First-principles data

A free-standing 2D crystal of SnS (tin(II) sulfide) was studied in r2SCAN meta-GGA, where its ionization energy equals 4.99 eV. Within HSE06 hybrid DFT, In$_4$GaAlAs$_6$ (P3m1, no. 156) ((0001) biaxial strain, ε$_∥$ = +2.4%, ε$_⊥$ = 0) is found to have a calculated band gap of 0.57 eV.